DFT results

We ran PBEsol on TiTa$_2$Ge$_2$Si$_4$ in #21 and found that its resistivity ρ at 300 K is 16.0 μΩ·cm.
When Ti$_3$V$_3$Al$_2$C$_4$ in #164 (cell parameters taken from Ti$_3$Ta$_3$Al$_2$C$_4$) is calculated with PBEsol, the resistivity ρ at 300 K is 31.0 μΩ·cm.